Formula & Space group & Case & Theory & Remark & ΔE$_f$ [eV/atom] \\
\hline
Fe$_6$SnSi & P4/mmm & ferromagnetic order & DFT-PBEsol & - & -0.2 \\
Sr2Pd4As3Sb & P-4m2 & - & SOGGA & - & -0.8 \\
Sc3ZnS & Cmcm & - & DFT-HSE06 & - & -1.0 \\
Sr2BiNbO6 & C2/m & - & MACE-MPA-0 (machine-learned potential) & - & -2.6 \\
Cd3HgS3Se & Amm2 & - & DFT-r2SCAN & - & -0.6 \\
BaNiGe$_2$ & Cmcm & - & SevenNet-l3i5 (machine-learned potential) & - & -0.5 \\
La$_4$Pt$_3$Au & Pmm2 & - & DFT-HSE06 & doubtful: it includes the strain energy of another functional's geometry & -1.2 \\
CoPt$_3$Ni$_2$Ti$_3$ & Imm2 & - & MACE-MPA-0 (machine-learned potential) & - & -0.2 \\
PbMn$_4$Se$_2$Te$_3$ & I-4m2 & - & DFT-r2SCAN & - & -0.6 \\
Lu$_3$ZnN & P4/mmm & - & DFT-r2SCAN & - & -0.9 \\
Mo2Zn2C & P63/mmc & - & DFT-PBEsol & - & 0.1 \\
In3Al2Sb3As2 & Cm & - & DFT-PBEsol & - & -0.2 \\
Ba$_2$Au$_4$Zn$_3$Ga & P-4m2 & - & mBEEF & doubtful: it includes the strain energy of another functional's geometry & -0.6 \\
Ag$_2$CdS$_2$ & P2$_1$/c & - & vdW-DF & - & -0.3 \\
GaVSe4 & P1 & - & DFT-PBEsol & - & -0.4 \\
CrOF$_2$ & P4/mmm & - & AM05 & not the ground state & -2.1 \\